First-principles data

Task: estimate the DFT (PBEsol) result for neutral antisite Ti on the Mg sublattice in MgB$_2$TiO$_6$ in R$\bar{3}$, no. 148 (40-atom supercell).
Answer: mean radial displacement of the defect's first coordination shell (positive outward) -0.071 Å and maximum atomic displacement in the host lattice 0.078 Å

Task: estimate the DFT (PBE) result for a neutral Cu-on-Al antisite in NiCuAl2 in P4/mmm (32-atom cell).
Answer: mean radial displacement of the defect's first coordination shell (positive outward) -0.006 Å and maximum atomic displacement in the host lattice 0.108 Å

Q: What does DFT (PBE) give for a neutral Co monovacancy (site 1 of 2) in Co$_3$NiSi$_8$ in I4/mmm, no. 139 (24-atom supercell)?
A: The mean radial displacement of the defect's first coordination shell (positive outward) is -0.058 Å and the maximum atomic displacement in the host lattice is 0.090 Å.

Q: What does DFT (PBE) give for a neutral Re vacancy (site 2 of 2) in rhenium in P6$_3$/mmc, no. 194 (36-atom supercell)?
A: The mean radial displacement of the defect's first coordination shell (positive outward) is -0.016 Å and the maximum atomic displacement in the host lattice is 0.042 Å.

Q: What does DFT (r2SCAN) give for a neutral Mg-on-Hf antisite in CaMgHf2P4 in #123 (64-atom cell)?
A: The mean radial displacement of the defect's first coordination shell (positive outward) is 0.081 Å and the maximum atomic displacement in the host lattice is 0.127 Å.

Task: estimate the r²SCAN+D3(BJ) result for a neutral Mo vacancy (site 2 of 2) in Mo3SnS8 in P-6m2 (36-atom cell).
Answer: mean radial displacement of the defect's first coordination shell (positive outward) 0.057 Å and maximum atomic displacement in the host lattice 0.335 Å

Q: What does DFT (PBEsol) give for a neutral Al vacancy (site 2 of 6) in GaAl6PAs6 in P1 (28-atom cell)?
A: The mean radial displacement of the defect's first coordination shell (positive outward) is -0.210 Å and the maximum atomic displacement in the host lattice is 0.335 Å.

Task: estimate the DFT (PBE) result for a neutral As monovacancy (site 1 of 6) in In$_2$AlAs$_3$ in P3m1, no. 156 (48-atom supercell).
Answer: mean radial displacement of the defect's first coordination shell (positive outward) -0.078 Å and maximum atomic displacement in the host lattice 0.872 Å

Q: What does DFT (PBEsol) give for neutral antisite Pd on the Pt sublattice in PtPdTe$_4$ in P2$_1$/c, no. 14 (24-atom supercell)?
A: The mean radial displacement of the defect's first coordination shell (positive outward) is 0.008 Å and the maximum atomic displacement in the host lattice is 0.022 Å.

Q: What does DFT (PBE) give for a neutral Si monovacancy (site 2 of 2) in ZrSnHf$_2$Si$_4$O$_{16}$ in Immm, no. 71 (24-atom supercell)?
A: The mean radial displacement of the defect's first coordination shell (positive outward) is 0.303 Å and the maximum atomic displacement in the host lattice is 0.633 Å.

Q: What does DFT (PBE) give for a neutral Rh monovacancy (site 2 of 2) in Rh$_3$IrO$_8$ in C2/m, no. 12 (24-atom supercell)?
A: The mean radial displacement of the defect's first coordination shell (positive outward) is 0.145 Å and the maximum atomic displacement in the host lattice is 0.191 Å.

Q: What does DFT (PBE) give for a neutral Si monovacancy (next to 3 Ge, 2 Si and 5 W) in ordered WGe$_{0.5}$Si$_{1.5}$ in Amm2, no. 38 (36-atom supercell)?
A: The mean radial displacement of the defect's first coordination shell (positive outward) is -0.035 Å and the maximum atomic displacement in the host lattice is 0.198 Å.

Q: What does DFT (PBE) give for neutral antisite Ge on the Sn sublattice (next to 3 Ge and 1 Sn) in SnGe$_2$ in P$\bar{6}$m2, no. 187 (36-atom supercell)?
A: The mean radial displacement of the defect's first coordination shell (positive outward) is -0.131 Å and the maximum atomic displacement in the host lattice is 0.137 Å.

Task: estimate the DFT (PBEsol) result for a neutral Se monovacancy in wurtzite cadmium(II) selenide in P6$_3$mc, no. 186 (36-atom supercell).
Answer: mean radial displacement of the defect's first coordination shell (positive outward) -0.310 Å and maximum atomic displacement in the host lattice 0.749 Å

Q: What does DFT (r2SCAN) give for a neutral Nb vacancy (site 1 of 3) in HfTa2Nb3N6 in Pm (24-atom cell)?
A: The mean radial displacement of the defect's first coordination shell (positive outward) is 0.069 Å and the maximum atomic displacement in the host lattice is 0.094 Å.

Q: What does DFT (PBE) give for a neutral O monovacancy (site 6 of 6) in titanium orthosilicate in P2, no. 3 (36-atom supercell)?
A: The mean radial displacement of the defect's first coordination shell (positive outward) is -0.262 Å and the maximum atomic displacement in the host lattice is 0.459 Å.

Task: estimate the DFT (PBEsol) result for a neutral K monovacancy in dipotassium hexafluorotitanate in P$\bar{3}$m1, no. 164 (27-atom supercell).
Answer: mean radial displacement of the defect's first coordination shell (positive outward) 0.062 Å and maximum atomic displacement in the host lattice 0.198 Å

Task: estimate the DFT (PBE) result for a neutral Si monovacancy (site 2 of 4) in Pt$_3$PdSi$_4$ in Pm, no. 6 (32-atom supercell).
Answer: mean radial displacement of the defect's first coordination shell (positive outward) 0.003 Å and maximum atomic displacement in the host lattice 0.106 Å

Q: What does DFT (r2SCAN) give for a neutral C monovacancy in Ge$_7$C in P3m1, no. 156 (32-atom supercell)?
A: The mean radial displacement of the defect's first coordination shell (positive outward) is -0.180 Å and the maximum atomic displacement in the host lattice is 1.332 Å.

Q: What does rVV10 give for a neutral Cl vacancy in CoCl2 in C2/m (36-atom cell)?
A: The mean radial displacement of the defect's first coordination shell (positive outward) is 0.230 Å and the maximum atomic displacement in the host lattice is 0.258 Å.

Q: What does DFT (PBE) give for a neutral K monovacancy (site 2 of 2) in K$_4$Li$_2$AsP in Amm2, no. 38 (32-atom supercell, -3% in-plane biaxial strain, (001)-oriented in the ordered crystal's frame)?
A: The mean radial displacement of the defect's first coordination shell (positive outward) is -0.128 Å and the maximum atomic displacement in the host lattice is 0.657 Å.

Task: estimate the DFT (PBEsol) result for neutral antisite Au on the Ag sublattice (next to 12 Ag) in AuAg$_3$ in P$\bar{6}$m2, no. 187 (36-atom supercell).
Answer: mean radial displacement of the defect's first coordination shell (positive outward) 0.003 Å and maximum atomic displacement in the host lattice 0.004 Å

Task: estimate the DFT (PBEsol) result for a neutral N vacancy (site 3 of 6) in InGa2N3 in P3m1 (36-atom cell).
Answer: mean radial displacement of the defect's first coordination shell (positive outward) -0.085 Å and maximum atomic displacement in the host lattice 0.175 Å

Q: What does DFT (r2SCAN) give for a neutral In monovacancy in ordered Sc$_{0.5}$In$_{0.5}$N in R$\bar{3}$m, no. 166 (28-atom supercell)?
A: The mean radial displacement of the defect's first coordination shell (positive outward) is 0.127 Å and the maximum atomic displacement in the host lattice is 0.128 Å.

Q: What does DFT (PBEsol) give for a neutral O vacancy (site 5 of 5) in La4Y2O9 in P-1 (30-atom cell)?
A: The mean radial displacement of the defect's first coordination shell (positive outward) is 0.014 Å and the maximum atomic displacement in the host lattice is 0.077 Å.

Task: estimate the DFT (PBEsol) result for a neutral Zr monovacancy in ZrWC in P3m1, no. 156 (27-atom supercell).
Answer: mean radial displacement of the defect's first coordination shell (positive outward) 0.102 Å and maximum atomic displacement in the host lattice 0.114 Å

Task: estimate the PBE+D3(BJ) result for neutral antisite Sn on the S sublattice (site 1 of 3) in TaSn$_2$S$_6$ in P$\bar{3}$m1, no. 164 (36-atom supercell).
Answer: mean radial displacement of the defect's first coordination shell (positive outward) 0.078 Å and maximum atomic displacement in the host lattice 0.177 Å

Q: What does DFT (PBEsol) give for a neutral In vacancy in zinc-blende InSb in F-43m (32-atom cell)?
A: The mean radial displacement of the defect's first coordination shell (positive outward) is -0.499 Å and the maximum atomic displacement in the host lattice is 0.499 Å.

Task: estimate the PBE+D3(BJ) result for a neutral tin-on-tellurium antisite defect (site 2 of 2) in Sn2SSeTe2 in P3m1 (24-atom cell).
Answer: mean radial displacement of the defect's first coordination shell (positive outward) 0.012 Å and maximum atomic displacement in the host lattice 0.240 Å

Q: What does DFT (PBE) give for a neutral O monovacancy in delafossite silver indium oxide (28-atom supercell)?
A: The mean radial displacement of the defect's first coordination shell (positive outward) is -0.143 Å and the maximum atomic displacement in the host lattice is 0.483 Å.

Q: What does DFT (PBE) give for a neutral Ge vacancy in simple cubic germanium (32-atom supercell)?
A: The mean radial displacement of the defect's first coordination shell (positive outward) is 0.084 Å and the maximum atomic displacement in the host lattice is 0.084 Å.

Task: estimate the DFT (r2SCAN) result for neutral antisite As on the P sublattice (site 3 of 3) in Ta$_2$Mo$_2$AsP$_3$ in Cm, no. 8 (24-atom supercell).
Answer: mean radial displacement of the defect's first coordination shell (positive outward) 0.049 Å and maximum atomic displacement in the host lattice 0.054 Å